1. TlMgF3 (space group Pm-3m): r²SCAN shifted to the HSE06 gap long-wavelength limit of the optical refractive index n_∞ 1.77, high-frequency dielectric constant 3.14, real refractive index (589 nm) 1.80, Abbe coefficient 34, direct optical absorption onset E_onset at 1 μm⁻¹ 5.37 eV, calculated E_onset − E_g 0.13 eV
2. Rb3(B12H12)Cl (space group R-3m): r2SCAN meta-GGA conduction-band effective mass 0.46 mₑ
3. Ni5P6TeO24 (space group R3): r²SCAN+U mean atomic volume 11.9 A^3/atom
4. Ti4CoNi3 (space group Pmma): r2SCAN meta-GGA mean atomic volume 13.4 A^3/atom
5. MgNi4P3 (space group P4/mmm): r2SCAN meta-GGA imaginary dielectric function ε_2 (interband only) at 0.5 eV 63, imaginary dielectric function ε_2 (interband only) at 0.75 eV 32, imaginary dielectric function ε_2 (interband only) at 1 eV 27, imaginary dielectric function ε_2 (interband only) at 1.25 eV 17, imaginary dielectric function ε_2 (interband only) at 1.5 eV 15, imaginary dielectric function ε_2 (interband only) at 2 eV 8.5
6. Y3Si2O6Cl5 (space group C2/m): r2SCAN meta-GGA ⟨V_Bader⟩(Y) 13.4 Å3, ⟨V_Bader⟩(Si) 2.7 Å3, ⟨V_Bader⟩(O) 16.2 Å3, ⟨V_Bader⟩(Cl) 32.3 Å3
7. Ba2ScGaSe5 (space group Cmc21): r²SCAN+rVV10 ⟨V_Bader⟩(Ba) 26.5 Å3, ⟨V_Bader⟩(Sc) 11.1 Å3, ⟨V_Bader⟩(Ga) 14.6 Å3, ⟨V_Bader⟩(Se) 34.5 Å3
8. Nd2InGe2 (space group P4/mbm): r2SCAN meta-GGA reflectivity at 450 nm 53 %, reflectivity at 550 nm 53 %, reflectivity at 633 nm 56 %, reflectivity at 650 nm 57 %